Calculated properties

| Crystal | Space group | System | Functional | Remark | Enthalpy of formation [eV/atom] |
|---|---|---|---|---|---|
| HfZrTa2Se8 | C2/m | sheet, 1 layer | optB88-vdW | doubtful: it includes the strain energy of another functional's geometry | -1.0 |
| Cd3HgSe3S | Amm2 | - | PBEsol | - | -0.5 |
| Sr2IrIn2 | C2/m | - | r2SCAN+SOC | doubtful: it includes the strain energy of another functional's geometry | -0.5 |
| vanadium digermanide | P6_222 | - | SCAN | doubtful: it includes the strain energy of another functional's geometry | -0.2 |
| RhCo2 | P4/nmm | - | r2SCAN | doubtful: it includes the strain energy of another functional's geometry | 0.0 |
| Al2Ge2O7 | P2_1/c | - | MACE-MPA-0 (machine-learned potential) | - | -2.4 |
| Sr2Pd3CuZn4 | P-4m2 | - | PBEsol | - | -0.4 |
| Ta2CSeS | P2/m | - | rVV10 | - | -0.9 |
| Ni3GaTe2 | P6_3/mmc | - | rVV10 | - | -0.2 |
| MgCd2S2Te | P3m1 | - | PET-MAD-S 1.6 (machine-learned potential) | - | -0.9 |
| InGaS2 | C2/c | - | PET-OMat-S (machine-learned potential) | - | -0.6 |
| ordered Sc4Sn0.5Ge1.5N | Amm2 | - | PBEsol | - | -1.2 |
| TiWO4 | Pnc2 | - | r2SCAN | - | -2.6 |
| CsTl2NbTe4 | I-42m | - | SevenNet-l3i5 (machine-learned potential) | - | -0.5 |
| Cd2Hg4SeS5 | P1 | - | MACE-MPA-0+D3(BJ) (machine-learned potential) | - | -0.4 |
| BiTeS2O | P4/nmm | - | HSE06 | doubtful: it includes the strain energy of another functional's geometry | -0.4 |
| WSnS4 | Cm | ultrathin sheet, number of layers: 1 | rVV10 | - | -0.3 |
| SrZrSbAsO8 | Cm | - | HSE06 | - | -2.2 |
| lithium zinc orthophosphate | I-4 | - | HSE06 | - | -2.3 |
| Mg2Rh6C | Fm-3m | - | PBEsol | - | -0.3 |
| Ru7Rh2Pt | P-6m2 | - | LDA | doubtful: it includes the strain energy of another functional's geometry | 0.0 |
| Ag2Pt3Cu3 | R-3m | - | PBEsol | - | 0.0 |
| ordered ZnSn0.5Ge0.5As0.5Sb1.5 | P1 | - | PBEsol | - | 0.0 |
| ordered Sn0.5Ge0.5Se0.125S0.875 | P1 | - | r2SCAN+rVV10 | - | -0.4 |